Simulation summary

| compound | system | method | remark | segregation energy from a substitutional site in bulk CuAl2 (negative if bound) [eV] |
|---|---|---|---|---|
| substitutional Ti on Cu sites at the (112)[1-10] symmetric tilt grain boundary of θ-phase CuAl2 | segregation site: most compressed Cu, boundary area per solute atom = 0.83 nm² | r2SCAN | not checked against measurements; the solute relaxes over 1 Å off that site | -0.06 |